Simulation summary

Task: estimate the rVV10 result for a neutral H interstitial in Zr3SeTe5 (P3m1) (36-atom cell).
Answer: largest displacement magnitude among host-lattice atoms 0.226 Å